At the r2SCAN+rVV10 level, BaSnTeS (space group P4mm) shows a calculated Kane energy parameter of the lowest vertical band-to-band transition of 1.91 eV.

According to DFT-r2SCAN, layered α-LiAlO2 has a calculated Kane energy parameter of the lowest vertical band-to-band transition of 9.58 eV.

According to r2SCAN+rVV10, Cs2ScInBr6 (space group Fm-3m) has a calculated Kane energy parameter of the lowest vertical band-to-band transition of 0.06 eV.

At the r2SCAN+rVV10 level, HfSiTe4 (space group Cmc21) shows a calculated Kane energy parameter of the lowest vertical band-to-band transition of 0.05 eV and a calculated optical absorption edge minus bandgap of 0.45 eV.

At the r2SCAN+rVV10 level, SbPTe3 (space group R3m) shows a calculated Kane energy parameter of the lowest vertical band-to-band transition of 2.60 eV.

At the DFT-r2SCAN level, Sr3Al2O5Te (space group P213) shows a calculated Kane energy parameter of the lowest vertical band-to-band transition of 0.00 eV.

According to r2SCAN+rVV10, CuAl2Ge2As5 (space group C2) (gap: HSE06, wavelength: 589, thickness: 500) has a calculated Kane energy parameter of the lowest vertical band-to-band transition of 3.98 eV.

According to r2SCAN+D4, WMoSe4 (space group Pmma) has a calculated Kane energy parameter of the lowest vertical band-to-band transition of 0.24 eV.

At the r2SCAN+rVV10 level, InSn2Br5 (space group I4/mcm) shows a calculated Kane energy parameter of the lowest vertical band-to-band transition of 0.00 eV.

At the DFT-r2SCAN level, Ba4BeO3Te2 (space group P63/mmc) shows a calculated Kane energy parameter of the lowest vertical band-to-band transition of 0.64 eV.

At the DFT-r2SCAN level, Ac2CdO4 (space group I4/mmm) shows a calculated Kane energy parameter of the lowest vertical band-to-band transition of 0.00 eV.

At the r2SCAN+rVV10 level, vacancy-ordered double perovskite Cs2TeCl6 (space group Fm-3m) (gap: HSE06, wavelength: 589, thickness: 500) shows a calculated Kane energy parameter of the lowest vertical band-to-band transition of 1.58 eV.